Computed values

formula, space group, functional, volume [A^3/atom]
In5GaP6, C2, SevenNet-0 (machine-learned potential), 25.4